DFT results

DD-PBE0 on HSE06 geometries run on wurtzite gallium nitride, N-site P adjacent to a native N interstitial, charge 0, spin 1/2, about Cs symmetry, nucleus: Ga with 3 N at 1.92 to 1.97 Å and 1 P at 2.18 Å, 2.18 Å from the atom with the most spin (remark: the isotropic part lacks core polarization) finished: A_iso(⁶⁹Ga) = -58.0 MHz, axial hyperfine coupling constant b of ⁶⁹Ga (with A∥ = a + 2b) = -4.53 MHz